DFT results

[r2SCAN+U] double perovskite CoO6Pr2Ti: compression modulus = 171 GPa
[DFT (r2SCAN)] CaNiPdSi2 [No. 119]: shortest Ni–Si bond length = 2.38 Å, shortest Pd–Si bond length = 2.38 Å, shortest Ca–Si bond length = 3.13 Å